Simulation summary

We ran r2SCAN with HSE06 band edges on a Tb$_{\mathrm{Na}}$ center in potassium sodium sulfide (KNaS) (space group No. 62) (remark: further charges may be stable) and found that its emission FWHM at 300 K for hole capture in charge state +1 is 0.47 eV.